Calculated properties

At the SCAN level, Cs6OBr4 (R-3c, #167) shows a mean electron effective mass of 0.39 m_e. At the DFT-LDA level, TiSiC2 (P63mc, #186) (biaxial ε_∥ = +1.5%, (0001) plane) shows a mean electron effective mass of 0.38 m_e.